{"compound": "gaseous Rh(SiH3)(CO)3", "system": "name: tricarbonyl(silyl)rhodium", "method": "G0W0@ωB97X-D3(BJ)//ωB97X-D3(BJ)", "remark": "not checked against measurements", "binding energy of occupied level 7 (counted from the highest, with levels of like energy grouped) [eV]": 12.2, "binding energy of occupied level 8 (counted from the highest, with levels of like energy grouped) [eV]": 15.0, "binding energy of occupied level 9 (counted from the highest, with levels of like energy grouped) [eV]": 16.0, "binding energy of occupied level 10 (counted from the highest, with levels of like energy grouped) [eV]": 16.4, "binding energy of occupied level 11 (counted from the highest, with levels of like energy grouped) [eV]": 16.8, "binding energy of occupied level 12 (counted from the highest, with levels of like energy grouped) [eV]": 17.7}
{"compound": "gaseous HfFCl", "system": "name: chlorofluorohafnium", "method": "G0W0@ωB97X-D3(BJ)//ωB97X-D3(BJ)", "remark": "not checked against measurements", "binding energy of occupied level 7 (counted from the highest, with levels of like energy grouped) [eV]": 35.5}
{"compound": "gaseous SnH2Me", "system": "name: dihydrido(methyl)tin", "method": "G0W0@ωB97X-D3(BJ)//ωB97X-D3(BJ)", "remark": "not checked against measurements", "binding energy of occupied level 7 (counted from the highest, with levels of like energy grouped) [eV]": 15.7, "binding energy of occupied level 8 (counted from the highest, with levels of like energy grouped) [eV]": 16.3, "binding energy of occupied level 9 (counted from the highest, with levels of like energy grouped) [eV]": 22.4}
{"compound": "gaseous PCl2(NEtMe)", "system": "name: dichloro(ethylmethylamino)phosphine", "method": "G0W0@ωB97X-D3(BJ)//ωB97X-D3(BJ)", "binding energy of occupied level 7 (counted from the highest, with levels of like energy grouped) [eV]": 13.1, "binding energy of occupied level 8 (counted from the highest, with levels of like energy grouped) [eV]": 13.5, "binding energy of occupied level 9 (counted from the highest, with levels of like energy grouped) [eV]": 13.9, "binding energy of occupied level 10 (counted from the highest, with levels of like energy grouped) [eV]": 14.3, "binding energy of occupied level 11 (counted from the highest, with levels of like energy grouped) [eV]": 14.5, "binding energy of occupied level 12 (counted from the highest, with levels of like energy grouped) [eV]": 15.1}
{"compound": "gaseous SiH3(dmp)", "system": "name: (3-dimethylaminopropyl)silane", "method": "G0W0@ωB97X-D3(BJ)//ωB97X-D3(BJ)", "binding energy of occupied level 7 (counted from the highest, with levels of like energy grouped) [eV]": 13.0, "binding energy of occupied level 8 (counted from the highest, with levels of like energy grouped) [eV]": 13.4, "binding energy of occupied level 9 (counted from the highest, with levels of like energy grouped) [eV]": 14.2, "binding energy of occupied level 10 (counted from the highest, with levels of like energy grouped) [eV]": 14.6, "binding energy of occupied level 11 (counted from the highest, with levels of like energy grouped) [eV]": 15.0, "binding energy of occupied level 12 (counted from the highest, with levels of like energy grouped) [eV]": 15.6}
{"compound": "gaseous Se(NH2)", "system": "name: amidoselenium", "method": "G0W0@ωB97X-D3(BJ)//ωB97X-D3(BJ)", "remark": "not checked against measurements", "binding energy of occupied level 7 (counted from the highest, with levels of like energy grouped) [eV]": 14.7, "binding energy of occupied level 8 (counted from the highest, with levels of like energy grouped) [eV]": 18.0, "binding energy of occupied level 9 (counted from the highest, with levels of like energy grouped) [eV]": 20.7, "binding energy of occupied level 10 (counted from the highest, with levels of like energy grouped) [eV]": 21.5, "binding energy of occupied level 11 (counted from the highest, with levels of like energy grouped) [eV]": 28.0}
{"compound": "gaseous Ir(C5Me5)(CO)2", "system": "name: dicarbonyl(pentamethylcyclopentadienyl)iridium", "method": "G0W0@ωB97X-D3(BJ)//ωB97X-D3(BJ)", "remark": "not checked against measurements", "binding energy of occupied level 7 (counted from the highest, with levels of like energy grouped) [eV]": 12.1, "binding energy of occupied level 8 (counted from the highest, with levels of like energy grouped) [eV]": 12.2, "binding energy of occupied level 9 (counted from the highest, with levels of like energy grouped) [eV]": 13.0, "binding energy of occupied level 10 (counted from the highest, with levels of like energy grouped) [eV]": 13.3, "binding energy of occupied level 11 (counted from the highest, with levels of like energy grouped) [eV]": 13.6, "binding energy of occupied level 12 (counted from the highest, with levels of like energy grouped) [eV]": 14.2}
{"compound": "gaseous La(NMe2)2(OH)", "system": "name: bis(dimethylamido)(hydroxo)lanthanum", "method": "G0W0@ωB97X-D3(BJ)//ωB97X-D3(BJ)", "remark": "not checked against measurements", "binding energy of occupied level 7 (counted from the highest, with levels of like energy grouped) [eV]": 12.4, "binding energy of occupied level 8 (counted from the highest, with levels of like energy grouped) [eV]": 12.7, "binding energy of occupied level 9 (counted from the highest, with levels of like energy grouped) [eV]": 13.4, "binding energy of occupied level 10 (counted from the highest, with levels of like energy grouped) [eV]": 14.2, "binding energy of occupied level 11 (counted from the highest, with levels of like energy grouped) [eV]": 14.6, "binding energy of occupied level 12 (counted from the highest, with levels of like energy grouped) [eV]": 14.8}